First-principles data

[hybrid DFT (HSE06)] interstitial O near the interface of amorphous HfO2 on amorphous SiO2, 4.0 Å into the amorphous SiO2 from interface 1, bonded to 2 O at charge +2, bonded to 3 Hf at charge -2 (remark: one site in one model; the defect moves or rebonds away from this site; its depth differs with its charge; this method missed its lab check): disproportionation energy U_eff for 2 D^q → D^(q+1) + D^(q−1), q = +1 = 0.29 eV, disproportionation energy U_eff for 2 D^q → D^(q+1) + D^(q−1), q = 0 = 0.87 eV
[HSE06 on r²SCAN geometries] gallium zinc oxide (amorphous, 5 Ga per 1 Zn), Ga atom (bonded to 5 O; to 4 O without the defect; 3.15 Å from the defect) at an O vacancy holding one H (charge +1; as H on metal; the missing O was bonded to 3 Ga; nearest metals Ga at 1.7 Å, Ga at 2.7 Å, Ga at 2.8 Å, Ga at 3.1 Å and Ga at 3.4 Å) (remark: such values missed their lab check; a learned potential made the glass): C_Q (e²qQ/h) of ⁷¹Ga = -16.1 MHz
[r²SCAN ΔSCF on r²SCAN+rVV10 geometries] F-terminated Si(100)-(2×1) (one F per dimer atom), N atom (bonded to 2 C and Ta; one of 4 alike) of intact adsorbed Ta(NMe2)5, coverage 0.85 per nm² (remark: its lab check passed, but had no case like this; at best metastable, as a reacted form is lower): N 1s BE (vs. E_vac of the adsorbate-free surface, one-point calibration to experiment) = 403.78 eV
[r²SCAN with semicore states] amorphous In-Zn oxide (In:Zn = 1:2), In atom (bonded to 6 O at 2.06 to 2.61 Å), defect-free, quenched sample 6 (remark: such values missed their lab check, which had only other elements; a learned potential made the glass): QCC C_Q for In-115 = -229 MHz
[DFT (r2SCAN)] Y_i in amorphous Ni₆₀Nb₄₀, relaxed from the largest voids, mean over sites (remark: a learned potential made the glass): Y Bader charge in the transition state for the lowest-barrier migration hop = 1.42 e, Bader atomic volume of Y at the saddle point of the lowest-barrier jump = 14.0 Å^3, magnetic moment of Y at the saddle point of the jump with the lowest migration barrier = 0 μB, d_min(Y–X), X = any atom, at the lowest-energy-barrier saddle point = 2.46 Å
[ωB97M-V/SMD//B3LYP-D4 with 12 explicit outer waters] [Ru(C₃H₄N₂)₃(H₂O)₃]3+ in water, octahedral, doublet, ligand bound by 3 ring N, protonated at ring N ×3; ligand, in any protonation state: imidazole: sum of IAO charges on the outer-shell water molecules = 0.69 e
[LAK on r²SCAN geometries] indium zinc oxide (amorphous, 2 In per 1 Zn), O atom (bonded to 2 In and 1 Zn; to 3 In and 1 Zn without the defect; 2.88 Å from the defect) at an O vacancy holding one H (charge +1; as H on metal; the missing O was bonded to 3 In; nearest metals In at 1.7 Å, In at 2.0 Å, In at 3.3 Å, Zn at 3.5 Å and In at 3.6 Å) (remark: such values missed their lab check; a learned potential made the glass; includes a lasting rearrangement of the glass): oxygen-17 quadrupolar coupling C_Q = 2.65 MHz
[DFT (r2SCAN)] amorphous In-Zn oxide (In:Zn = 1:5), Zn atom (bonded to 4 O; to 5 O without the defect; 2.46 Å from the defect) at an O vacancy (charge +2; the missing O was bonded to 4 Zn; nearest metals Zn at 2.0 Å, Zn at 2.1 Å, Zn at 2.3 Å, Zn at 2.5 Å and Zn at 3.3 Å) (remark: not checked against measurements; a learned potential made the glass; includes a lasting rearrangement of the glass; without the cell's charged background, about 0.2 eV higher per unit of positive charge; with the core hole its sign may differ): ΔEB(Zn 1s, initial state) with respect to the pristine-film Zn average = 0.42 eV, initial-state Zn 1s core-level shift (CLS) from the same atom's binding energy in the pristine structure = 0.52 eV
[RPBE at r²SCAN's lattice] zinc-blende Si₀.₅Ge₀.₅, Sn–F defect pair (Sn_Ge–Fᵢ), an ordered alloy, charge -1, C3v symmetry (remark: may depend on the cell's size and k-points): F-Si bond distance at the defect site = 1.885 Å
[RPBE//r²SCAN+rVV10] S-covered ZrN(100) at a coverage of 7.2 S atoms/nm², starting from the clean surface, reaction 1/2 S2(g) → S(surface), 0.84 nm² cell (remark: not checked against measurements; a rebuilt layer, which a real surface needn't reach; the slab may be too thin): mean energy change of the reaction on going from zero to this coverage = -1.92 eV, ΔEr averaged over the coverage interval starting at 4.8 nm⁻² and ending at this coverage = -2.11 eV
[hybrid DFT (HSE06)] rhombohedral Bi₂Te₃, Nb dopant on a Bi site (NbBi): shortest Nb–Te bond length, q = +2 = 2.72 Å, Nb off-site displacement, q = +2 = 0.11 Å, shortest Nb–Te bond length, q = +1 = 2.81 Å, Nb off-site displacement, q = +1 = 0.19 Å, shortest Nb–Te bond length, q = 0 = 2.86 Å, Nb off-site displacement, q = 0 = 0.24 Å
[hybrid DFT (HSE06)] interstitial oxygen near the interface between amorphous HfO₂ and the underlying amorphous InGa₃Zn₂O₈, 1.0 Å into the amorphous InGa3Zn2O8 from interface 2, bonded to 1 Hf + 1 In + 2 O at charge +2, bonded to 2 Hf + 1 In at charge -2 (remark: one site in one model; the glass itself may hold the carrier; not converged with the cell's size; this method missed its lab check; includes rebonding): offset ΔQ of the potential energy minima in the configuration coordinate diagram, +2/+1 = 13.4 amu^½ Å
[DD-PBE0] O vacancy holding one H in amorphous In-Ta oxide (In:Ta = 5:1) (remark: a learned potential made the glass; not checked against measurements; single trapped electrons weren't searched, and may be lower in hybrids; at some sites another trap is over 1 eV lower): std. dev. of the charge-state transition level ε(+1/-1) over sites = 0.16 eV, σ[ε(+1/-1)] over sites, any downhill hops included for each charge state = 0.27 eV
[r²SCAN+rVV10] wurtzite Al₀.₆₇Sc₀.₃₃N(0001) film sandwiched between two Mo(110) electrodes under short-circuit boundary conditions, 8 cation planes thick, ordered alloy with zigzag chains of the rarer cation, bcc Mo strained to fit the film, single domain, with Ga in place of all the outermost cations at its top interface, polarized away from the top interface, planes counted from the interface that the polarization points away from (remark: not checked against measurements; an interface reacted): average Bader charge of the cations in cation plane 1 = 1.29 e, average Bader charge of the cations in cation plane 2 = 2.24 e, average Bader charge of the cations in cation plane 3 = 2.24 e, average Bader charge of the cations in cation plane 4 = 2.24 e, average Bader charge of the cations in cation plane 5 = 2.24 e, average Bader charge of the cations in cation plane 6 = 2.24 e
[TASK] oxygen vacancy (V_O) close to the interface of SnO(001) with amorphous Al₂O₃, 7.6 Å into the SnO from interface 2, at a site bonded to 4 Sn (remark: one site in one model; not converged with the cell's size; the same calculation in HSE06 missed its lab check): disproportionation energy U_eff for 2 D^q → D^(q+1) + D^(q−1), q = +1 = 0.15 eV
[DD-PBE0 on HSE06 geometries] Ge, vacancy–F defect pair (V_Ge–Fᵢ), at the measured lattice, charge -1, spin 1, about Cs symmetry, nucleus: F with 1 Ge at 1.81 Å, part of the defect, 2.73 Å from the atom with the most spin (remark: the ground state is unsure; probably depends on the cell's size): ¹⁹F isotropic hfc constant = 47.8 MHz, anisotropic hf coupling A_aniso of ¹⁹F (A∥ = A_iso + 2A_aniso) = -7.63 MHz, spin-up minus spin-down electron count in the atom's Voronoi cell = 0.048 electrons
[DD-r²SCAN] rutile GeO₂ (P4₂/mnm), Hg dopant on a Ge site (HgGe), net spin 1 μB at charge -1 and 0 μB at charge -2 (remark: from an extrapolated curve; such barriers missed their lab check, and real ones can be far lower): classical hole capture barrier at charge -2 from the configuration coordinate diagram = 1.10 eV
[DFT (r2SCAN)] In-Ga-Zn oxide (amorphous, 1:1:4 metal atomic ratio), Zn atom (bonded to 4 O; 3.88 Å from the defect) at an O vacancy (charge +2; the missing O was bonded to 4 Zn; nearest metals Zn at 1.9 Å, Zn at 2.0 Å, Zn at 2.2 Å, Zn at 2.5 Å and Zn at 3.4 Å) (remark: not checked against measurements; a learned potential made the glass; includes a lasting rearrangement of the glass; without the cell's charged background, about 0.2 eV higher per unit of positive charge; with the core hole its sign may differ): ΔEB(Zn 1s, initial state) with respect to the pristine-film Zn average = -0.03 eV, initial-state Zn 1s core-level shift (CLS) from the same atom's binding energy in the pristine structure = 0.22 eV
[DFT (PBEsol)] α-cristobalite SiO₂(101) surface with 4.9 single silanol groups per nm², band of the antisymmetric Si-O stretch of O bonded to two Si (one mode per cell) at the reacting site before the step O-SiMe3* + SiH2(NEt2)2 → O-SiH2(NEt2)* + SiMe3(NEt2) (earlier: SiMe3(NMe2) binds at O-H and loses NMe2 as HNMe2), 1.6 nm² cell (remark: not checked against measurements): surface-normal component of the infrared intensity per cell = 300 km/mol
[DD-RSH-CAM] orthorhombic PbZrO₃, H interstitial (Hᵢ) (remark: this charge state isn't settled): shortest H–O bond length, q = +1 = 0.95 Å, shortest H–Pb bond length, q = -1 = 2.07 Å, shortest H–Pb bond length, q = -3 = 2.02 Å
[HISS] hexagonal BN, C dopant on a B site (CB), net spin 0 μB at charge +1 and 1 μB at charge 0 (remark: such values missed their lab check): PL band width W(0 K) for electron capture by the +1 state = 0.50 eV, photoluminescence linewidth at 0 K for recombination of a valence-band hole with the defect in charge state 0 = 0.74 eV
[DFT (r2SCAN)] AlN, Ge–vacancy defect pair (GeAl–VN), net spin 0 μB at charge 0 and 1 μB at charge -1, in a metastable form at charge 0 (remark: one charge is never the lowest (negative U); from an extrapolated curve; such barriers missed their lab check, and real ones can be far lower): electron capture barrier Eb (classical, CCD, initial charge state q = 0) = 0.00 eV
[PBEsol ΔSCF on r²SCAN+rVV10 geometries] clean a-Al₂O₃ slab, C atom (bonded to 2 O and C) of intact adsorbed acetic acid, coverage 0.90 per nm² (remark: one small patch, and a learned potential made the glass; at best metastable, as a reacted form is lower; less sure, as electrons probably drifted into a level that the hole pulls down): C 1s BE (vs. E_vac of the adsorbate-free surface, one-point calibration to experiment) = 295.59 eV
[DFT (r2SCAN)] niobium diffusing through bulk ruthenium (remark: this method missed its lab check): activation energy for diffusion (including any defect formation energy) = 5.05 eV